Computed values

TaPtCu in Ama2; DFT-r2SCAN; net moment: 0.0 μB per atom
ScIrZnGa in Pmn21; DFT-r2SCAN; net moment: 0.0 μB per atom
SrPbAc2Ni2Ru2O12 in P-1; DFT-r2SCAN (remark: the magnetic order is undecided); net moment: 0.0 μB per atom
PtTiF4 in Cmcm; r2SCAN+U (remark: the magnetic order is undecided); net moment: 0.0 μB per atom
Sn3O2 in C2221; r2SCAN+rVV10; net moment: 0.0 μB per atom
Mg3BiAs2P in P63mc; r2SCAN+rVV10; net moment: 0.0 μB per atom
Mg3Sb2 in Ia-3; r2SCANh; net moment: 0.0 μB per atom
BiNi2AlO6 in C2; r2SCAN+U+rVV10; net moment: 0.0 μB per atom